[Ni(H2O)6]²⁺ + C2H2N3⁻ = [Ni(C2H2N3)(H2O)5]⁺ + H2O (aqueous), ligand, in any protonation state: 1,2,4-triazole
functional: ωB97M-V/C-PCM//B3LYP-D4 with no outer waters
remark: the same calculation in ωB97M-V/SMD missed its lab check
common logarithm of the equilibrium binding constant at 25 °C: 13.8

the aqueous equilibrium [In(H2O)6]³⁺ + C6H15NO3 ⇌ [In(C6H15NO3)(H2O)3]³⁺ + 3 H2O, ligand, in any protonation state: triethanolamine
functional: LC-ωPBE-D3(BJ)/SMD//B3LYP-D4 with no outer waters
remark: the same calculation in ωB97M-V/SMD missed its lab check; the method's mean absolute error on like measurements is 8.8 log units
common logarithm of the equilibrium binding constant at 25 °C: 14.9

reaction of [Ga(H2O)6]³⁺ with C3H4N2 in water to yield [Ga(C3H4N2)(H2O)5]³⁺ and H2O, ligand, in any protonation state: imidazole
functional: PBE0-D3(BJ)/SMD//B3LYP-D4 with no outer waters
remark: the same calculation in ωB97M-V/SMD missed its lab check; the method's mean absolute error on like measurements is 8.8 log units
common logarithm of the equilibrium binding constant at 25 °C: 6.8

aqueous-phase displacement of H2O from the [GaCl(H2O)5]²⁺ ion by Cl⁻ to form [GaCl2(H2O)4]⁺
functional: ωB97M-V/SMD//B3LYP-D4 with no outer waters
remark: this method missed its lab check; the method's mean absolute error on like measurements is 8.1 log units
common logarithm of the equilibrium binding constant at 25 °C: 11.2
ΔrG⦵(25 °C): -64.1 kJ mol⁻¹

the aqueous equilibrium [Mg(H2O)6]²⁺ + SO4²⁻ ⇌ [Mg(SO4)(H2O)5] + H2O, ligand, in any protonation state: sulfate
functional: ωB97M-V/SMD//B3LYP-D4 with 12 explicit outer waters
remark: this method missed its lab check; the method's mean absolute error on like measurements is 1.8 log units
common logarithm of the equilibrium binding constant at 25 °C: 2.5
ΔrG⦵(25 °C): -14.4 kJ mol⁻¹

[Zn(H2O)6]²⁺ + NCS⁻ = [Zn(NCS)(H2O)5]⁺ + H2O (aqueous), ligand, in any protonation state: thiocyanate
functional: LC-ωPBE-D3(BJ)/SMD//B3LYP-D4 with no outer waters
remark: the same calculation in ωB97M-V/SMD missed its lab check; the method's mean absolute error on like measurements is 8.8 log units
common logarithm of the equilibrium binding constant at 25 °C: 6.0

substitution of C7H5O2⁻ for H2O in aqueous [Ru(H2O)6]³⁺ to form [Ru(C7H5O2)(H2O)5]²⁺, ligand, in any protonation state: benzoate
functional: PBE0-D3(BJ)/SMD//B3LYP-D4 with no outer waters
remark: the same calculation in ωB97M-V/SMD missed its lab check; the method's mean absolute error on like measurements is 8.8 log units
common logarithm of the equilibrium binding constant at 25 °C: 16.9

reaction of [Ga(NH3)(H2O)5]³⁺ with NH3 in water to yield [Ga(NH3)2(H2O)4]³⁺ and H2O
functional: LC-ωPBE-D3(BJ)/SMD//B3LYP-D4 with no outer waters
remark: the same calculation in ωB97M-V/SMD missed its lab check; the method's mean absolute error on like measurements is 8.8 log units
common logarithm of the equilibrium binding constant at 25 °C: 8.5